Computed values

DFT-r2SCAN gives cubic WNiAl2 [Fm-3m, no. 225] a V/N of 13.6 Å3/atom.

DFT-PBEsol predicts that orthorhombic SnZr3O8 [Amm2, no. 38] (constrained to the CeZr3O8 lattice) has a calculated band gap of 2.75 eV.

DFT (LDA) predicts that a sheet of PbSnO2 has a calculated band gap of 2.36 eV.

DFT-PBEsol gives cubic strontium titanium oxide [Pm-3m, no. 221] (+0.8% uniaxial strain parallel to [111]) an energy difference ΔE with respect to the unstrained lattice of 0.634 meV atom⁻¹ and a longitudinal stress in uniaxial tension (+) or compression (−) of 2.264 GPa.